{"compound": "Si0.5Ge0.5(100)-(2×1):Cl with one Cl per dimer atom", "system": "surface Si atom (bonded to Cl, Si and 2 Ge, and to N of the adsorbate; 1.7 Å below the adsorbate-free surface's top heavy atom) beside intact adsorbed Hf(NMe2)4, coverage = 0.82/nm2", "method": "PBEsol ΔSCF on r²SCAN+rVV10 geometries", "remark": "its lab check passed, but had no case like this; one random arrangement of the alloy; at best metastable, as a reacted form is lower; less sure, as electrons probably drifted into a level that the hole pulls down", "core-level Si 2p3/2 binding energy (from the vacuum level of the adsorbate-free surface, calibrated to one measured line) [eV]": 106.41, "core-level Si 2p3/2 binding-energy shift (relative to the substrate's own line) [eV]": 1.05}
{"compound": "clean (0001) surface of β-Si3N4", "system": "surface Si atom (bonded to 3 N, and to F of the adsorbate; 0.4 Å below the adsorbate-free surface's top heavy atom) beside intact adsorbed CF4, coverage = 0.67/nm2", "method": "HSE06 ΔSCF on r²SCAN+rVV10 geometries", "remark": "its lab check passed, but had no case like this; the surface is metastable, as it has a lower form; at best metastable, as a reacted form is lower", "core-level Si 2p3/2 binding energy (from the vacuum level of the adsorbate-free surface, calibrated to one measured line) [eV]": 107.69, "core-level Si 2p3/2 binding-energy shift (relative to the substrate's own line) [eV]": 0.88}
{"compound": "low-cristobalite SiO2 (101) facet terminated by single silanols at 4.9/nm²", "system": "Si atom (in C6H18BiClSbSi2; bonded to 3 C and Sb; one of 2 alike) of the adsorbed product of the step O-BiCl2* + Sb(SiMe3)3 → O-BiCl(Sb(SiMe3)2)* + SiMe3Cl (earlier: BiCl3 binds at O-H and loses Cl as HCl), coverage = 0.61/nm2", "method": "PBEsol ΔSCF on r²SCAN+rVV10 geometries", "remark": "its lab check passed, but had no case like this; the product may have lower forms; less sure, as electrons probably drifted into a level that the hole pulls down", "core-level Si 2p3/2 binding energy (from the vacuum level of the adsorbate-free surface, calibrated to one measured line) [eV]": 105.45, "core-level Si 2p3/2 binding-energy shift (relative to the substrate's own line) [eV]": -2.95}
{"compound": "Si(100)-(2×1), with one OH and one H on each dimer, and every OH on the same side of the row", "system": "Si atom (in F2Si; bonded to 2 F, and to O and Si of the surface) of reacted SiF2 (turned into F2HOSi (with OH from the slab, on Si)), coverage 0.85 per nm²", "method": "r²SCAN ΔSCF on r²SCAN+rVV10 geometries", "remark": "its lab check passed, but had no case like this; the surface is metastable, as it has a lower form; other products may be lower", "core-level Si 2p3/2 binding energy (from the vacuum level of the adsorbate-free surface, calibrated to one measured line) [eV]": 106.76, "core-level Si 2p3/2 binding-energy shift (relative to the substrate's own line) [eV]": 3.19, "initial-state part of the Si 2p3/2 shift (relative to the substrate's own line) [eV]": 1.45, "final-state (screening) part of the Si 2p3/2 shift (relative to the substrate's own line) [eV]": 1.74}
{"compound": "bare CoSi2(111) slab whose topmost trilayer is Si–Co–Si", "system": "surface Si atom (bonded to 3 Co and 2 Si, and to N of the adsorbate; 0.1 Å above the adsorbate-free surface's top heavy atom; one of 3 alike) beside intact adsorbed ZrCp(NMe2)3, coverage = 0.91/nm2", "method": "r²SCAN ΔSCF on r²SCAN+rVV10 geometries", "remark": "its lab check passed, but had no case like this; partly dissociated, with a bond stretched by over 18%", "core-level Si 2p3/2 binding energy (from the Fermi level, calibrated to one measured line) [eV]": 99.38, "core-level Si 2p3/2 binding-energy shift (relative to the substrate's own line) [eV]": -0.01, "initial-state part of the Si 2p3/2 shift (relative to the substrate's own line) [eV]": -0.05, "final-state (screening) part of the Si 2p3/2 shift (relative to the substrate's own line) [eV]": 0.04}